First-principles data

Formula, Symmetry, Method, Remark, Excess enthalpy over a mechanical mixture of Pmm2 CsRbNa4As2 and Pmm2 CsRbNa4P2 [meV/atom]
Cs2Rb2Na8AsP3, No. 42, rMS-RPBEl, doubtful: it includes the strain energy of another functional's geometry, -0.682